DFT results

Mg3Au2In [P4/mmm]
functional: r2SCAN-L
calculated energy band gap: 0.00 eV

alpha-RuI3 [R-3], 2D slab, 2L
functional: optB88-vdW
calculated energy band gap: 0.00 eV

tetragonal La2NBi [P4/nmm], (1 0 0) surface plane, film 7.2 angstroms in thickness
functional: BEEF-vdW
remark: doubtful: so small a gap may close between the k-points
calculated energy band gap: 0.02 eV

rhombohedral Zr2W2C3 [R-3m]
functional: HSE06 hybrid DFT
calculated energy band gap: 0.00 eV

tetragonal Ga5As4Sb [I-4m2], (1 0 0) surface plane, film 8.1 angstroms in thickness
functional: HISS
calculated energy band gap: 1.58 eV

tetragonal MgY3Ir2 [P4/mmm]
functional: HSE03
calculated energy band gap: 0.00 eV

hexagonal NbNi2 [P63/mmc], (10-10) surface plane, film 8.2 angstroms in thickness
functional: HSE06 hybrid DFT
calculated energy band gap: 0.00 eV

La2Ni3Pd2Au2 [Fmm2]
functional: HSE12s
calculated energy band gap: 0.00 eV